Calculated properties

According to PBEsol ΔSCF on r2SCAN+rVV10 geometries, a C atom (bonded to H, O and C, and to Mo of the surface) of intact adsorbed benzaldehyde on Mo(110) with half a monolayer of O adsorbed at three-fold hollows in a (2×1) pattern (adsorption density 0.89 nm⁻²) (remark: not checked against measurements) has a core-level C 1s binding-energy shift (relative to C bonded to H, O and C in gaseous benzaldehyde, after adding the adsorbate-free surface's work function) of -3.44 eV.
At the r2SCAN+rVV10//rev-vdW-DF2 level, the reaction Ru(cymene)(tmm)* → Ru(CH2C(CH)CH2)(cymene)* + H* on Ru(0001) precovered with 10.1 H per nm² (1.59 nm² cell, cymene: p-cymene, tmm: trimethylenemethane) (remark: the same calculation in rev-vdW-DF2 missed its lab check on clean surfaces' barriers; the search may have missed a lower arrangement of the layer; any barrier to entering the layer is left out) shows a TS energy vs. gas-phase reactant of -1.39 eV.
At the r2SCAN+rVV10 + harmonic transition-state theory on rescaled r2SCAN geometries and vibrations level, $\mathrm{He_{i}}$ diffusion in Al$_{3}$Sc [Pm$\bar{3}$m, No. 221] (remark: not checked against measurements; most of the impurity would be trapped at vacancies, so a measured diffusivity would be lower) shows a log₁₀[D(100 °C)/(m² s⁻¹)] of -19.2, a log₁₀[D(400 °C)/(m² s⁻¹)] of -13.0, a log₁₀[D(800 °C)/(m² s⁻¹)] of -10.1, an Arrhenius activation energy E$_{a}$ of diffusion at 400 °C of 1.03 eV and a common logarithm of the diffusion frequency factor D₀ in m²/s at 400 °C of -5.3.
According to PBEsol on rescaled r2SCAN geometries, a free-standing 1.97 nm diameter [111] nanowire of Nb [Im-3m] (48 atoms per repeat, 300 K, current along the wire) (remark: not checked against measurements; the k-mesh may miscount a channel) has a ballistic electrical conductance for a chemical potential shift of -0.2 eV of 31.4 G₀, a ballistic electrical conductance for a chemical potential shift of -0.1 eV of 34.3 G₀, a ballistic electrical conductance for a chemical potential shift of +0.1 eV of 32.8 G₀ and a ballistic electrical conductance for a chemical potential shift of +0.2 eV of 33.8 G₀.
According to rev-vdW-DF2, the bond-breaking step that turns adsorbed SiH$_{2}$N(CH$_{3}$)$_{2}$ into adsorbed SiHN(CH$_{3}$)$_{2}$ plus hydrogen adatom on Co/Si-terminated CoSi(100) (remark: this method missed its lab check) has an E$_{TS}$ − E$_{IS}$, with the adsorbed reactant as initial state of 0.41 eV.
At the optB88-vdW//r2SCAN+rVV10 level, the reaction O-H* + RuCp2 → O-Ru(C5H5)* + CpH (RuCp2 = bis(cyclopentadienyl)ruthenium) on O-covered TiN(111) (1 ML O in the sites the next N layer would occupy), 1/3 of the O carrying H (0.93 nm² supercell) (remark: not checked against measurements) shows a reaction energy before product desorption, relative to the separated reactants of 0.75 eV, a reaction energy between isolated reactants and isolated products of 0.83 eV and a ΔE$_{des}$ (gaseous product) of 0.08 eV.
At the HISS level, N on O's site in amorphous InGaZnO4 (cooled at 3 K/ps) (at an O site originally bonded to Ga at 1.85 Å, Zn at 1.97 Å, Zn at 2.14 Å, In at 2.21 Å) (remark: a learned potential made the glass; not checked against measurements, and a related check on crystals missed; one site in one model) shows an O vacancy filling energy relative to ½N$_{2}$ (q = 0 empty, q = -1 filled, E$_{F}$ at the CBM, negative if exothermic) of -0.74 eV and an O vacancy filling energy relative to ½N$_{2}$ (q = +2 empty, q = -1 filled, E$_{F}$ at the CBM, negative if exothermic) of -1.36 eV.
According to optB88-vdW//rev-vdW-DF2, the reaction SiClOH* → OH* + SiCl* on Ru/Si-terminated CsCl-type RuSi(110) (remark: the same calculation in rev-vdW-DF2 missed its lab check) has an E$_{TS}$ − E$_{IS}$, with the adsorbed reactant as initial state of 1.12 eV.
At the r²SCAN level, an Al atom (bonded to 4 O at 1.74 to 1.82 Å; 3.0 Å into the amorphous Al2O3 from the electrode's outer plane) in a stack of amorphous Al$_{2}$O$_{3}$ sandwiched between TaN(001) electrodes with 4.8 additional O atoms/nm² (remark: one small model of the interface; the stack has a lower, rebuilt form) shows a ground-state QTAIM charge of Al of 2.58 e and a change in the atom's electron count on creating its core hole, for bands within about 1 eV of the Fermi level of 0.00.
At the r2SCAN+rVV10//rev-vdW-DF2 level, Al(N(CH$_{3}$)$_{2}$)3Cl* → Al(N(CH$_{3}$)$_{2}$)3* + Cl* on the Al/Ni-terminated NiAl(110) surface (remark: the same calculation in rev-vdW-DF2 missed its lab check) shows an E$_{TS}$ − E$_{IS}$, with the adsorbed reactant as initial state of 0.67 eV.
At the ωB97M-V//PBE0-D3(BJ) level, the gas-phase reaction AuMe3(PMe3) + NH3 → AuMe2(NH2)(PMe3) + CH4 (remark: not checked against measurements; the barrier from the reactants' complex may be much higher) shows an enthalpy of activation at 298 K (one step, relative to separated reactants) of 169.7 kJ/mol, a ΔG^‡ at 298 K, 1 bar for one step, referenced to isolated reactants of 213 kJ/mol, a ΔG^‡ at 500 K, 1 bar for one step, referenced to isolated reactants of 243 kJ/mol and a ΔG^‡ at 700 K, 1 bar for one step, referenced to isolated reactants of 271 kJ/mol.
At the ωB97X-D3(BJ) level, the transition state of the gas-phase addition Mo((CH3)3CN)2(N(CH3)2)2 + NH3 → Mo((CH3)3CNH)((CH3)3CN)(N(CH3)2)2(NH2) (reaction path with spin multiplicity 1) shows a magnitude of the imaginary vibrational frequency of 1410 1/cm, a bond length d_Mo–H of the additional bond between the two reacting species of 2.18 angstrom, a Mo–H Mayer BO (additional inter-reactant bond) of 0.14 and an overall charge on the first reactant's atoms by Hirshfeld (stockholder) partitioning of 0.14 e.
At the r²SCAN level, the Σ5 (110)/(7-10)[001] asymmetric tilt grain boundary in diamond-cubic Si (remark: not checked against measurements) shows an ideal work of separation of 2.82 J/m².
According to HSE06 (partly with r2SCAN force constants) + T-matrix and Boltzmann transport, zirconium on the aluminum site in AlAs (q = +1, defect density 1×10²⁰ cm⁻³, without phonon-carrier scattering) (remark: the same calculation in r2SCAN missed its lab check on dopants that give free carriers) has a κ$_{L}$ (300 K, defect mass perturbation only) of 50.9 W m-1 K-1.
According to GGA-PBEsol, interstitial W in BN [F-43m] (in the lowest form on its migration path) (remark: a rival form or path lies close; not checked against measurements) has a relaxation volume (charge state +2, electron reservoir at the VBM) of 25.2 Å³ and a relaxation volume in charge state +2 with the Fermi level at the conduction band minimum of 26.1 Å³.
At the r2SCAN-D4/SMD//B3LYP-D4 with no outer waters and a literature proton hydration energy level, the formation of the [AsO$_{2}$(OH)$_{2}$]⁻ anion by H⁺ release from aqueous [AsO(OH)$_{3}$] (remark: the same calculation in ωB97M-V/SMD missed its lab check; the method's mean absolute error on like measurements is 4.0 log units) shows a pK_a at 25 °C of 4.3.